DFT results

Compound  Case  Functional  Remark  Result
CCHC* → CHC* + C* on O-precovered Ru(0001) (3.9 O/nm²)  slab cell with a surface area of 1.02 nm²  harmonic transition-state theory on r²SCAN+rVV10//rev-vdW-DF2  the same calculation in rev-vdW-DF2 missed its lab check on clean surfaces' barriers; the barrier may be too high, as the path starts above the reactants' lowest state  log10 of the forward rate constant in s⁻¹ (200 °C) -1.0; log10 of the forward rate constant in s⁻¹ (300 °C) 1.6; log10 of the forward rate constant in s⁻¹ (400 °C) 3.4; log10 of the backward rate constant in s⁻¹ (300 °C, per site at unit coverages) 4.2
IrSi(011) surface step from IrCl3* + SiCl3* to IrCl2* + SiCl4* (terminating layer Si, crystal axes b < a < c)  -  harmonic transition-state theory on optB88-vdW//rev-vdW-DF2  the same calculation in rev-vdW-DF2 missed its lab check on barriers; a bond is so stretched that an adsorbate may be little more than its pieces; the barrier may be far too high, as the path may not begin at the reactant's lowest pose; the path may not begin at the reactant's pose; further bonds break past the saddle  log10 of the forward rate constant in s⁻¹ (200 °C, per site at unit coverages) -2.7; log10 of the forward rate constant in s⁻¹ (300 °C, per site at unit coverages) -0.1; log10 of the forward rate constant in s⁻¹ (400 °C, per site at unit coverages) 1.7
reaction cyclo[CH(Si)CHCHCHCH]* → (Cp)* + Si* on Si-terminated C54-TiSi2(111)  -  harmonic transition-state theory on optB88-vdW//rev-vdW-DF2  the same calculation in rev-vdW-DF2 missed its lab check on barriers; the surface itself rearranges  log10 of the forward rate constant in s⁻¹ (200 °C) 11.7; log10 of the forward rate constant in s⁻¹ (300 °C) 12.2; log10 of the forward rate constant in s⁻¹ (400 °C) 12.5; log10 of the backward rate constant in s⁻¹ (300 °C, per site at unit coverages) 8.7
reaction NH* → H* + N* on Al/Ni-terminated NiAl(110) precovered with 10.7 O per nm²  slab cell with a surface area of 0.94 nm²  harmonic transition-state theory on r²SCAN+rVV10//rev-vdW-DF2  the same calculation in rev-vdW-DF2 missed its lab check on clean surfaces' barriers; the surface itself rearranges; the layer rearranges into a higher form than its reference, and a lower one may exist  log10 of the forward rate constant in s⁻¹ (200 °C) 1.8; log10 of the forward rate constant in s⁻¹ (300 °C) 3.9; log10 of the forward rate constant in s⁻¹ (400 °C) 5.3
splitting of CH2C(O)CHC(O)O* into co-products CH2C(CH)O* and CO2* on the (111) face of copper  -  harmonic transition-state theory on rev-vdW-DF2  this method missed its lab check on barriers  log10 of the forward rate constant in s⁻¹ (200 °C) 3.3; log10 of the forward rate constant in s⁻¹ (300 °C) 5.2; log10 of the forward rate constant in s⁻¹ (400 °C) 6.6; log10 of the backward rate constant in s⁻¹ (300 °C, per site at unit coverages) 8.2
*Al(CH3)2Cl → *Al(CH3)2 + *Cl on the Al/Rh-terminated RhAl(110) facet  -  harmonic transition-state theory on RPBE//rev-vdW-DF2  -  log10 of the forward rate constant in s⁻¹ (200 °C) 11.5; log10 of the forward rate constant in s⁻¹ (300 °C) 11.7; log10 of the forward rate constant in s⁻¹ (400 °C) 11.9; log10 of the backward rate constant in s⁻¹ (300 °C, per site at unit coverages) 12.1; log10 of the reaction probability per collision from the gas (300 °C) -2.1
decomposition SiHF2* → SiHF* + F* over MnP-structured RhSi (011), Si termination, axes b < a < c  -  harmonic transition-state theory on rev-vdW-DF2  this method missed its lab check on barriers  log10 of the forward rate constant in s⁻¹ (200 °C) 10.2; log10 of the forward rate constant in s⁻¹ (300 °C) 10.6; log10 of the forward rate constant in s⁻¹ (400 °C) 11.0; log10 of the backward rate constant in s⁻¹ (300 °C, per site at unit coverages) 8.8
reaction RhCp(CO)* → Rh(Cp)* + CO* on Rh(211)  -  harmonic transition-state theory on rev-vdW-DF2  this method missed its lab check on barriers  log10 of the forward rate constant in s⁻¹ (200 °C) 9.3; log10 of the forward rate constant in s⁻¹ (300 °C) 9.9; log10 of the forward rate constant in s⁻¹ (400 °C) 10.4; log10 of the backward rate constant in s⁻¹ (300 °C, per site at unit coverages) 8.4
bond scission of adsorbed SiClCH3 that gives SiCH3* and Cl* on cobalt (0001)  -  harmonic transition-state theory on r²SCAN+rVV10//rev-vdW-DF2  the same calculation in rev-vdW-DF2 missed its lab check on barriers  log10 of the forward rate constant in s⁻¹ (200 °C) 11.5; log10 of the forward rate constant in s⁻¹ (300 °C) 11.6; log10 of the forward rate constant in s⁻¹ (400 °C) 11.7; log10 of the backward rate constant in s⁻¹ (300 °C, per site at unit coverages) 7.0
MoCl5* dissociation into MoCl4* and Cl* on the Si-terminated (112) surface of tetragonal MoSi2 with 7.3 preadsorbed H atoms per nm²  slab cell with a surface area of 1.24 nm²  harmonic transition-state theory on RPBE//rev-vdW-DF2  the layer rearranges into a higher form than its reference, and a lower one may exist; it may split as it lands; the surface itself rearranges; may be too fast, as any rise to the separated fragments isn't counted  log10 of the forward rate constant in s⁻¹ (200 °C) 5.4; log10 of the forward rate constant in s⁻¹ (300 °C) 6.6; log10 of the forward rate constant in s⁻¹ (400 °C) 7.4
bond scission of adsorbed NHN that gives NH* and N* on nickel (111)  -  harmonic transition-state theory on r²SCAN+rVV10//rev-vdW-DF2  the same calculation in rev-vdW-DF2 missed its lab check on barriers  log10 of the forward rate constant in s⁻¹ (200 °C) 6.8; log10 of the forward rate constant in s⁻¹ (300 °C) 7.7; log10 of the forward rate constant in s⁻¹ (400 °C) 8.3; log10 of the backward rate constant in s⁻¹ (300 °C, per site at unit coverages) -4.3
reaction Ti(N(CH3)2)Cl2* → Ti(N(CH3)2)Cl* + Cl* on Al-terminated Al3Ti(110)  -  harmonic transition-state theory on rev-vdW-DF2  this method missed its lab check on barriers  log10 of the forward rate constant in s⁻¹ (200 °C) 7.9; log10 of the forward rate constant in s⁻¹ (300 °C) 8.7; log10 of the forward rate constant in s⁻¹ (400 °C) 9.3
CH3OH* + Br* → CH3O* + HBr* on Mo(111)  -  harmonic transition-state theory on rev-vdW-DF2  this method missed its lab check on barriers  log10 of the forward rate constant in s⁻¹ (200 °C, per site at unit coverages) -1.0; log10 of the forward rate constant in s⁻¹ (300 °C, per site at unit coverages) 1.6; log10 of the forward rate constant in s⁻¹ (400 °C, per site at unit coverages) 3.4; log10 of the backward rate constant in s⁻¹ (300 °C, per site at unit coverages) 12.6
reaction AlCl* + H* → Al* + HCl* on Al-terminated θ-CuAl2(001)  -  harmonic transition-state theory on r²SCAN+rVV10//rev-vdW-DF2  the same calculation in rev-vdW-DF2 missed its lab check on barriers; only an estimate, as no saddle converged  log10 of the forward rate constant in s⁻¹ (200 °C, per site at unit coverages) 0.5; log10 of the forward rate constant in s⁻¹ (300 °C, per site at unit coverages) 3.0; log10 of the forward rate constant in s⁻¹ (400 °C, per site at unit coverages) 4.7; log10 of the backward rate constant in s⁻¹ (300 °C, per site at unit coverages) 13.1
loss of one F atom from adsorbed SiFI to the surface, forming SiI* and F*, on Si-terminated CoSi2(111)  -  harmonic transition-state theory on optB88-vdW//rev-vdW-DF2  the same calculation in rev-vdW-DF2 missed its lab check on barriers  log10 of the forward rate constant in s⁻¹ (200 °C) 3.8; log10 of the forward rate constant in s⁻¹ (300 °C) 5.4; log10 of the forward rate constant in s⁻¹ (400 °C) 6.5; log10 of the backward rate constant in s⁻¹ (300 °C, per site at unit coverages) 7.5
the reaction CH3CH2CH* → CH3CH2C* + H* on Al-terminated γ-TiAl(110)  -  harmonic transition-state theory on optB88-vdW//rev-vdW-DF2  the same calculation in rev-vdW-DF2 missed its lab check on barriers  log10 of the forward rate constant in s⁻¹ (200 °C) 9.7; log10 of the forward rate constant in s⁻¹ (300 °C) 10.3; log10 of the forward rate constant in s⁻¹ (400 °C) 10.8; log10 of the backward rate constant in s⁻¹ (300 °C, per site at unit coverages) 5.7
surface-mediated loss of the CH3N(CH3)CH2CHN(CH3)CH3 ligand, Co(CH3N(CH3)CH2CHN(CH3)CH3)* → Co* + CH3N(CH3)CH2CHN(CH3)CH3*, on Al/Co-terminated CoAl(110)  -  harmonic transition-state theory on optB88-vdW//rev-vdW-DF2  the same calculation in rev-vdW-DF2 missed its lab check on barriers  log10 of the forward rate constant in s⁻¹ (200 °C) -2.5; log10 of the forward rate constant in s⁻¹ (300 °C) 0.0; log10 of the forward rate constant in s⁻¹ (400 °C) 1.7
bond scission of adsorbed SiHCl that gives SiCl* and H* on tungsten (110)  -  harmonic transition-state theory on RPBE//rev-vdW-DF2  -  log10 of the forward rate constant in s⁻¹ (200 °C) 13.0; log10 of the forward rate constant in s⁻¹ (300 °C) 13.0; log10 of the forward rate constant in s⁻¹ (400 °C) 13.0; log10 of the backward rate constant in s⁻¹ (300 °C, per site at unit coverages) 8.9
splitting of CH2C(C)NC* into CH2CC* + CN* on the mixed cobalt/silicon-terminated CoSi(100) surface  -  harmonic transition-state theory on optB88-vdW//rev-vdW-DF2  the same calculation in rev-vdW-DF2 missed its lab check on barriers  log10 of the forward rate constant in s⁻¹ (200 °C) 4.5; log10 of the forward rate constant in s⁻¹ (300 °C) 6.2; log10 of the forward rate constant in s⁻¹ (400 °C) 7.5; log10 of the backward rate constant in s⁻¹ (300 °C, per site at unit coverages) 9.4
AlI* → Al* + I* on Al3Sc(111) (Al/Sc termination)  -  harmonic transition-state theory on r²SCAN+rVV10//rev-vdW-DF2  the same calculation in rev-vdW-DF2 missed its lab check on barriers  log10 of the forward rate constant in s⁻¹ (200 °C) 10.3; log10 of the forward rate constant in s⁻¹ (300 °C) 10.7; log10 of the forward rate constant in s⁻¹ (400 °C) 11.0; log10 of the backward rate constant in s⁻¹ (300 °C, per site at unit coverages) 9.0; log10 of the reaction probability per collision from the gas (300 °C) 0.0
TaN(10-11) surface reaction Ta(NH2)F4* → Ta(NH2)F3* + F* (ε phase, N-terminated slab)  -  harmonic transition-state theory on optB88-vdW//rev-vdW-DF2  the same calculation in rev-vdW-DF2 missed its lab check on barriers  log10 of the forward rate constant in s⁻¹ (200 °C) 10.3; log10 of the forward rate constant in s⁻¹ (300 °C) 10.8; log10 of the forward rate constant in s⁻¹ (400 °C) 11.1; log10 of the backward rate constant in s⁻¹ (300 °C, per site at unit coverages) 1.4
elementary step cyclo[CH(SiI3)CHCHCHCH]_ads → Cp_ads + SiI3_ads at the silicon-terminated Mo3Si(110) surface  -  harmonic transition-state theory on r²SCAN+rVV10//rev-vdW-DF2  the same calculation in rev-vdW-DF2 missed its lab check on barriers  log10 of the forward rate constant in s⁻¹ (200 °C) 6.2; log10 of the forward rate constant in s⁻¹ (300 °C) 7.4; log10 of the forward rate constant in s⁻¹ (400 °C) 8.2; log10 of the backward rate constant in s⁻¹ (300 °C, per site at unit coverages) 1.9; log10 of the reaction probability per collision from the gas (300 °C) 0.0
the reaction SiHOC(CH3)(CHC(CH3)(O))* → SiOC(CH3)(CHC(CH3)(O))* + H* on Ir(111)  -  harmonic transition-state theory on RPBE//rev-vdW-DF2  -  log10 of the forward rate constant in s⁻¹ (200 °C) 9.2; log10 of the forward rate constant in s⁻¹ (300 °C) 9.9; log10 of the forward rate constant in s⁻¹ (400 °C) 10.4; log10 of the backward rate constant in s⁻¹ (300 °C, per site at unit coverages) 10.4
loss of one H atom from adsorbed AlHI to the surface, forming AlI* and H*, on Al-terminated Al3Ta(110)  -  harmonic transition-state theory on rev-vdW-DF2  this method missed its lab check on barriers  log10 of the forward rate constant in s⁻¹ (200 °C) 7.3; log10 of the forward rate constant in s⁻¹ (300 °C) 8.4; log10 of the forward rate constant in s⁻¹ (400 °C) 9.2
the reaction Mo(N(CH3)2)2(NH3)* → Mo(N(CH3)2)(NH3)* + N(CH3)2* on Mo/N-terminated β-Mo2N(001)  -  harmonic transition-state theory on rev-vdW-DF2  this method missed its lab check on barriers  log10 of the forward rate constant in s⁻¹ (200 °C) 2.1; log10 of the forward rate constant in s⁻¹ (300 °C) 4.1; log10 of the forward rate constant in s⁻¹ (400 °C) 5.5; log10 of the backward rate constant in s⁻¹ (300 °C, per site at unit coverages) 10.0
the reaction Hf(NH2)I2* → Hf(NH)I2* + H* on Hf/N-terminated HfN(100)  -  harmonic transition-state theory on r²SCAN+rVV10//rev-vdW-DF2  the same calculation in rev-vdW-DF2 missed its lab check on barriers; the program warned about an electronic state; the barrier may be too low, as DFT didn't follow the whole path  log10 of the forward rate constant in s⁻¹ (200 °C) 7.4; log10 of the forward rate constant in s⁻¹ (300 °C) 8.4; log10 of the forward rate constant in s⁻¹ (400 °C) 9.1; log10 of the backward rate constant in s⁻¹ (300 °C, per site at unit coverages) 1.6
loss of one H atom from adsorbed SiH2F2 to the surface, forming SiHF2* and H*, on Si-terminated WSi2(112) in the tetragonal phase  -  harmonic transition-state theory on RPBE//rev-vdW-DF2  -  log10 of the forward rate constant in s⁻¹ (200 °C) 5.8; log10 of the forward rate constant in s⁻¹ (300 °C) 6.7; log10 of the forward rate constant in s⁻¹ (400 °C) 7.4; log10 of the backward rate constant in s⁻¹ (300 °C, per site at unit coverages) -2.1; log10 of the reaction probability per collision from the gas (300 °C) -9.4
breakdown of CCN already adsorbed on Si-terminated NiSi2(111) into CN* and adsorbed C  -  harmonic transition-state theory on RPBE//rev-vdW-DF2  -  log10 of the forward rate constant in s⁻¹ (200 °C) -4.8; log10 of the forward rate constant in s⁻¹ (300 °C) -1.5; log10 of the forward rate constant in s⁻¹ (400 °C) 0.9; log10 of the backward rate constant in s⁻¹ (300 °C, per site at unit coverages) 4.3
reaction AlH3(N(CH3)3)* → AlH3* + N(CH3)3* on Al-terminated RuAl(100) precovered with 1.9 tmm per nm²  1.07 nm² cell, tmm: trimethylenemethane  harmonic transition-state theory on optB88-vdW//rev-vdW-DF2  the same calculation in rev-vdW-DF2 missed its lab check on clean surfaces' barriers; no saddle was found on the path; may be too fast, as any rise to the separated fragments isn't counted  log10 of the forward rate constant in s⁻¹ (200 °C) 5.6; log10 of the forward rate constant in s⁻¹ (300 °C) 7.3; log10 of the forward rate constant in s⁻¹ (400 °C) 8.5; log10 of the reaction probability per collision from the gas (300 °C, if the layer doesn't block it) 0.0